Calculated properties

When LaPd2Pb [P4/mmm, tetragonal] is calculated with LDA (VWN) (remark: doubtful: it includes the strain energy of another functional's geometry), the mixing enthalpy with respect to Pm-3m LaPb3 and Pm-3m LaPd3 is 156.2 meV per atom.